Calculated properties

Compound, Symmetry, System, experiment, Theory, Remark, Result
ordered Sn0.2Ge0.8, "I41/a, #88", "substitutional In impurity at the Sn site, 1 of 6 replaced", -, HSE06, -, "near-Fermi-level density of states (DOS, window half-width ≈ 0.4 eV) 0.141 states/eV per atom"
In4ZnPd(101) surface, "P4/mmm, #123", 3.7 Å thick layer, -, PBEsol, -, surface energy γ 0.69 J m-2
CuMgAs, "P3m1, #156", -, -, PBEsol, -, minimum optical phonon frequency ω_min at the Γ point (imaginary modes negative) 61.07 cm⁻¹
HfTa2Si2, P4/mbm, "neutral Si-on-Hf antisite, 40-atom cell", -, TM, -, "near-Fermi-level density of states (DOS, window half-width ≈ 0.4 eV) 0.331 states/eV per atom"
Ta2FeO6, "C2/m, #12", -, Ta2FeO6 (P42/mnm): ordered moment 4.08 μB (for Fe), PBEsol, -, highest spin moment of any atom 3.370 μB
wurtzite-stannite ZnAg2SiS4, -, "substitutional B impurity at the Si site, 1 of 4 replaced", -, mBEEF, doubtful: it includes the strain energy of another functional's geometry, substitution energy E_sub 1.92 eV
RuHf2Si2, "P4/mbm, #127", "neutral antisite Ru on the Si sublattice, relative to the pure elements, supercell of 30 atoms", -, BLYP, doubtful: it includes the strain energy of another functional's geometry, defect formation enthalpy ΔHf 1.74 eV
ReMo3S7Te, "Pm, #6", -, -, rVV10, -, unit-cell edge length a 5.646 Å; unit cell dimension b 3.277 Å; c-axis lattice parameter 12.71 Å
Mg2NH, "Fd-3m, #227", -, -, optB88-vdW, -, electron effective mass m* 0.41 mₑ
Ge-III, -, "substitutional Ni (site 1 of 2), 1 of 48 replaced", -, PBEsol, doubtful, substitution energy E_sub 1.20 eV
Al4Cu2Fe, "R-3m, #166", -, -, SevenNet-0 (machine-learned potential), without LO-TO splitting, highest-frequency Γ mode without LO–TO splitting 309 cm⁻¹
Pd4AuSn, C2/m, "(100) surface, 8.4 Å film", -, rev-vdW-DF2, doubtful: it includes the strain energy of another functional's geometry, surface energy γ 1.65 J m-2
AlNb4C2P(11-20) surface, "P-6m2, #187", 7.9 Å thick layer, -, PBEsol, -, workfunction 3.76 eV
MgVO2, I41/amd, -, -, r2SCAN+D3(BJ), -, calculated largest gap near EF 1.504 eV; calculated E_gap (HOMO-LUMO) 1.504 eV
Nb2TiSnS8, "Cm, #8", "sheet, 1 ML", -, optPBE-vdW, doubtful: it includes the strain energy of another functional's geometry, E_form -0.97 eV atom⁻¹
Cr3C2(0001) surface, "R-3c, #167", 4.5 Å thick layer, -, LDA, -, magnetization M 0.31 μ_B/atom